Simulation summary

* Pb3S2Se (P21/m): HSE06 calculated Eg 0.85 eV